{"compound": "gas-phase negative ion formation via e⁻ + SnBr₂ → SnBr⁻ + Br", "method": "r2SCAN-D4//ωB97X-D3(BJ)", "remark": "not checked against measurements", "thermodynamic energy threshold E_thr at 0 K [eV]": 1.92}
{"compound": "reaction Al(CH3CH(CH2)CH3)(Cp)* → Al(CH3CH(CH2)CH3)* + (Cp)* on Al-terminated γ-TiAl(110)", "method": "harmonic transition-state theory on RPBE//rev-vdW-DF2", "remark": "no saddle, as the path falls straight to the products", "base-10 logarithm of the forward reaction rate constant in s⁻¹ at 200 °C": 11.3, "base-10 logarithm of the forward reaction rate constant in s⁻¹ at 300 °C": 11.5, "base-10 logarithm of the forward reaction rate constant in s⁻¹ at 400 °C": 11.6, "log10(k_rev/s⁻¹) at 300 °C, per site at unit coverages": 6.8}
{"compound": "Si(100)-(2×1), with one H on each dimer atom", "system": "reaction HfI4 → HfI3* + I* (opening one of the surface's Si-Si bonds), 1.18 nm² cell, gas at 10 Pa", "method": "transition-state theory on HSE06-D3(BJ)//r2SCAN+rVV10", "remark": "r2SCAN+rVV10 missed its lab check on sticking probabilities; a lower path may exist; the product can fall back, so it assumes a further step that takes 1 s; with estimated vibrations", "log₁₀ of the net reaction rate per surface site (s⁻¹) at 150 °C, side reactions ignored": -28.4, "log₁₀ of the net reaction rate per surface site (s⁻¹) at 250 °C, side reactions ignored": -25.8, "log₁₀ of the net reaction rate per surface site (s⁻¹) at 350 °C, side reactions ignored": -24.0, "log₁₀ of the net reaction rate per surface site (s⁻¹) at 450 °C, side reactions ignored": -22.7}
{"compound": "metal-insulator-metal stack (amorphous Al₂O₃, TaN(001) electrodes, O excess of 4.8 atoms/nm²)", "system": "N atom (bonded to 1 Al at 1.99 Å and 5 Ta at 2.19 to 2.28 Å; in the electrode's outer plane) in a stack", "method": "LAK ΔSCF on r2SCAN geometries", "remark": "atoms' shifts narrowly missed their lab check; one small model of the interface; the stack has a lower, rebuilt form", "N 1s BE (vs. EF, calibrated to one measured line) [eV]": 397.62, "N 1s chemical shift from the mean binding energy in the electrode interior [eV]": -0.49}
{"compound": "freestanding (011)-oriented Hf₀.₅Zr₀.₅O₂ thin film 8 cation layers thick, cut from the ferroelectric orthorhombic Pca2_1 phase", "system": "P along c, Hf and Zr ordered on alternate planes, 3 NH substituted for as many O per 37 Å² on each face", "method": "PBEsol on r2SCAN+rVV10 geometries", "remark": "not checked against measurements; it may have no barrier to the lower form; sensitive to the arrangement of H; only metastable", "E_vac(P+ face) − E_vac(P− face) [eV]": -0.67}
{"compound": "wurtzite cadmium sulphide", "system": "Zn in an interstitial position", "method": "HSE06", "shortest Zn–S bond length, q = +2 [Å]": 2.28, "shortest Zn–S bond length, q = +1 [Å]": 2.49, "shortest Zn–S bond length, q = 0 [Å]": 2.71}
{"compound": "Si₃N₄(0001) (β phase, NH₂: 6.0 nm⁻², NH: 6.0 nm⁻²)", "system": "Hf atom (bonded to 4 O, and to N of the surface) of intact adsorbed Hf(OEt)4, coverage = 0.67/nm2", "method": "r2SCAN on r2SCAN+rVV10 geometries", "initial-state Bader charge of Hf (no core hole) [e]": 2.58, "final-state Bader charge of Hf, including the core-hole charge [e]": 2.72, "change in adsorbate Bader electron population from the ground state to the core-hole state (overestimates electron transfer)": 0.14}
{"compound": "gas-phase reaction TiCl3(OEt) → TiHCl3 + MeCHO", "method": "transition-state theory on ωB97M-V//PBE0-D3(BJ)", "remark": "not checked against measurements; the saddle lies below the separated products", "log10 of the high-pressure-limit rate constant in s⁻¹ at 200 °C": -11.4, "log10 of the high-pressure-limit rate constant in s⁻¹ at 300 °C": -7.0, "log10 of the high-pressure-limit rate constant in s⁻¹ at 400 °C": -3.9}
{"compound": "[VO₂Cl(H₂O)₃](aq) + H⁺(aq) + Cl⁻(aq) = [VOCl₂(OH)(H₂O)₂](aq) + H₂O", "method": "ωB97M-V/SMD//B3LYP-D4 with 12 explicit outer waters plus a DLPNO-CCSD(T) correction found without them", "remark": "not checked against measurements, and ωB97M-V/SMD's mean absolute error on binding constants is 1.8 log units; a species may have a lower form", "decadic logarithm of Keq at 25 °C": -5.2}
{"compound": "an N dangling bond (backed by two Si) near the interface of nitrided SiO2 on Si(110)", "system": "0.3 Å into the amorphous SiO2 from interface 2, total charge 0, reaction: N-H → bare N + H in a nearby bond", "method": "r2SCAN", "remark": "one path at one site in one model; only H's modes are counted; not checked against measurements", "ZPE correction to the forward barrier (H) [eV]": -0.172, "forward-barrier shift from zero-point motion with deuterium [eV]": -0.121, "ΔZPE of the reverse barrier with hydrogen [eV]": -0.078, "ZPE correction to the reverse activation energy (D) [eV]": -0.055, "reaction-energy shift from zero-point motion for ¹H [eV]": -0.093, "zero-point energy contribution to ΔE of reaction, with deuterium [eV]": -0.066}
{"compound": "paratellurite (tellurium dioxide)", "system": "Li in an interstitial position", "method": "DD-RSH-CAM", "shortest Li–O bond length, q = +1 [Å]": 1.85}
{"compound": "gaseous W(CO)5(PEt3)", "method": "PBE0-D3(BJ)", "shortest centre–ligand W–C bond length [Å]": 2.006, "longest center-to-ligand W-C distance [Å]": 2.033, "distance from the central W to the ligand P atom [Å]": 2.506, "IAO net atomic charge on the central tungsten atom [e]": 0.13, "Bader partial charge on the W centre [e]": 1.44}
{"compound": "Mo3Al", "space_group": "Pm-3n", "system": "Mo-Al divacancy", "method": "RPBE", "remark": "the same calculation in r2SCAN missed its lab check on diffusion in compounds; a lower path may exist", "activation barrier for hopping [eV]": 1.47, "activation enthalpy of diffusion, ΔHf + ΔHm, at stoichiometry and 300 °C [eV]": 7.37}
{"compound": "parallel-plate capacitor of wurtzite-type Al₀.₆₇Sc₀.₃₃N(0001) with both Pd(111) plates grounded", "system": "monodomain ferroelectric 8 cation layers thick, fcc Pd strained to be commensurate with it, less abundant cation ordered into zigzag chains, sharp interfaces", "method": "TASK on r2SCAN+rVV10 geometries", "remark": "the same calculation in HSE06 missed its lab check", "electron barrier height for polarization directed away from the interface [eV]": 2.54, "Schottky barrier for electrons ΦBn (P toward the contact) [eV]": 2.22, "p-type SBH (polarization away from the interface) [eV]": 1.33, "φBp at the interface where P points from the film into the electrode [eV]": 1.65}
{"compound": "amorphous InGaZnO₄ (a-InGaZnO₄)", "system": "In atom (with a share of the trapped electrons; neighbours O at 2.14, 2.19 and 2.25 Å; nearest metal In at 2.97 Å; 1.51 Å from the defect) at an O vacancy (charge 0; the missing O was bonded to 3 In and 1 Ga; nearest metals In at 1.5 Å, In at 2.1 Å, Ga at 2.5 Å, In at 2.8 Å and Ga at 3.5 Å)", "method": "HSE06 on r2SCAN geometries", "remark": "such values missed their lab check, which had only other elements; a learned potential made the glass", "indium-115 quadrupolar coupling C_Q [MHz]": -318, "quadrupolar asymmetry parameter ηQ": 0.49}
{"compound": "splitting of the Si–Si bond of the SiGe model cluster Si(GeH₃)(SiH₃)(OH)-SiH₃ in water with HF₂⁻ as the etching species", "system": "3 added explicit waters, c(etchant) = 1 mol/L, along the associative path", "method": "ωB97M-V/SMD//B3LYP-D4", "remark": "this method missed its lab check; no saddle was found, so a constrained structure stands in for it", "electronic energy of TS2 (Si–Si bond cleavage) relative to separated reactants [kJ/mol]": 7.6}
{"compound": "gas-phase reaction Ti(iPr)(OMe)3 → TiH(OMe)3 + propene", "method": "transition-state theory on ωB97M-V//PBE0-D3(BJ)", "remark": "not checked against measurements", "log10 of the high-pressure-limit rate constant in s⁻¹ at 200 °C": -4.1, "log10 of the high-pressure-limit rate constant in s⁻¹ at 300 °C": -1.1, "log10 of the high-pressure-limit rate constant in s⁻¹ at 400 °C": 1.1}
{"compound": "reaction Ru(Me-amd)2* + H* → Ru(Me-amd)* + HMe-amd* on Ru(10-15)", "system": "HMe-amd: N,N'-dimethylacetamidine, Me-amd: N,N'-dimethylacetamidinate", "method": "RPBE//rev-vdW-DF2", "remark": "this method puts whole depositions too far uphill", "ΔE_rxn (species adsorbed separately) [eV]": -0.17}
{"compound": "C (carbon)", "space_group": "Fd3̄m", "system": "Al at a substitutional site paired with As at a substitutional site, charge-state-specific ground-state geometry", "method": "DD-r2SCAN", "remark": "the pair may not be bound", "E(+1/0) - E_VBM [eV]": 1.27, "pressure coefficient of ε(+1/0) − EV [meV/GPa]": 9, "pressure coefficient of the depth of the (+1/0) charge transition level below the conduction band edge [meV/GPa]": -4}
{"compound": "TiN(100) (clean surface)", "system": "reaction triazole → C2H2N3* + H* (by N-H scission, with the H going to the surface's N; triazole = 1,2,4-triazole), 1.16 nm² surface unit cell", "method": "optB88-vdW//r2SCAN+rVV10", "remark": "not checked against measurements", "ΔE_rxn (separated reactants → adsorbed products, surface annealed) [eV]": -1.25}
{"compound": "Mn at the Σ = 9 (221)[11̄0] symmetric tilt grain boundary in fcc Ir", "system": "substitutional at Ir site, 4.51 solute atoms/nm²", "method": "LDA + Landauer transport", "remark": "the same calculation in r2SCAN missed its lab check on pure metals' clean boundaries; what a magnetic solute adds depends strongly on the functional; may not be converged", "increase in resistance-area product over the clean boundary [fΩ m²]": 0.121, "resistance-area product [fΩ m²]": 0.727, "mean electron reflectance [%]": 59.0, "areal Landauer conductance [×10¹⁵ S/m²]": 0.8121}
{"compound": "amorphous Al₂O₃ with 7.2 OH/nm²", "system": "H2 adsorbed on a full inhibitor layer of aniline (bound by aniline + OH* → C6H6N* + H2O; 4.5 per nm²), in-plane cell area 1.11 nm², pressure of the gas 10 Pa", "method": "transition-state theory on HSE06-D3(BJ)//r2SCAN+rVV10", "remark": "r2SCAN+rVV10 missed its lab check on layers' densities and losses; one patch of a glass that a learned potential made; the slab has a lower form", "common logarithm of the fraction of sites occupied by the intact molecule at equilibrium at 250 °C, disregarding reactions": -8.9}
{"compound": "Na3Hg2", "space_group": "P42/mnm", "system": "r2SCAN structure", "method": "r2SCAN + Boltzmann transport with a constant mean free path", "remark": "this method missed its lab check; the bands' parts of the mean Hall coefficient nearly cancel, so unequal scattering could change even its sign; so anisotropic that a polycrystal's value can lie far from the mean", "normal Hall coefficient at 295 K (low field along a, negative for n-type conduction) [×10⁻¹⁰ m³/C]": 0.722, "low-field ordinary Hall coefficient RH at 295 K for B ∥ c [×10⁻¹⁰ m³/C]": -16.4, "ordinary Hall coefficient R0 in the weak-field limit at 295 K, averaged over directions (negative for electron-like carriers) [×10⁻¹⁰ m³/C]": -5.00}
{"compound": "reaction CH* → C* + H* on Si/Ti-terminated C54-TiSi2(131) (axes a < b < c)", "method": "rev-vdW-DF2", "remark": "not checked against measurements; the surface itself rearranges", "ΔE_rxn (species adsorbed separately) [eV]": 0.74}